Simulation summary

formula; space group; case; method; remark; result
ZrAl3; Pm-3m; 0.2 at.% excess Zr; RPBE + dilute-defect thermodynamics; the same calculation in r2SCAN missed its lab check on diffusion in compounds; "sum of effective vacancy formation energy and migration energy for diffusion via Al vacancies at 300 °C 1.23 eV; sum of effective vacancy formation energy and migration energy for diffusion via Zr vacancies at 300 °C 4.33 eV; apparent diffusion activation energy at 300 °C, Al antisite–vacancy complex mechanism, formation plus migration 6.59 eV; apparent diffusion activation energy at 300 °C, Zr antisite–vacancy complex mechanism, formation plus migration 1.32 eV; Q_eff (300 °C, Al interstitial, formation + migration) 3.49 eV; Q_eff (300 °C, Zr interstitial, formation + migration) 4.42 eV"
AlRh; Pm-3m; 0.2 at.% excess Rh; r²SCAN + dilute-defect thermodynamics; this method missed its lab check on diffusion in compounds; "sum of effective vacancy formation energy and migration energy for diffusion via Al vacancies at 300 °C 2.20 eV; sum of effective vacancy formation energy and migration energy for diffusion via Rh vacancies at 300 °C 5.26 eV; apparent diffusion activation energy at 300 °C, Al antisite–vacancy complex mechanism, formation plus migration 9.91 eV; apparent diffusion activation energy at 300 °C, Rh antisite–vacancy complex mechanism, formation plus migration 3.13 eV; total effective activation energy for diffusion by vacancy pairs (divacancies) at 300 °C, formation plus migration 3.98 eV; Q_eff (300 °C, Rh interstitial, formation + migration) 7.02 eV"
AlCu; C2/m; 0.2 at.% excess Cu, cell with β = 125°; r²SCAN + dilute-defect thermodynamics; this method missed its lab check on diffusion in compounds; "effective diffusion activation energy, Al vacancy mechanism, c direction, 300 °C, including vacancy formation and migration 1.76 eV; effective diffusion activation energy, Cu vacancy mechanism, c direction, 300 °C, including vacancy formation and migration 2.09 eV; Q_eff (Al interstitial, ∥ c, 300 °C), formation plus migration 2.39 eV; Q_eff (Cu interstitial, ∥ c, 300 °C), formation plus migration 1.89 eV"
Mo3Al8; C2/m; 0.2 at.% excess Al, cell with β = 101°; RPBE + dilute-defect thermodynamics; the same calculation in r2SCAN missed its lab check on diffusion in compounds; "E_a,eff(V_Al, ∥b, 300 °C), formation + migration 3.10 eV; apparent activation energy for b-axis diffusion at 300 °C, Al interstitial mechanism, formation plus migration 3.21 eV"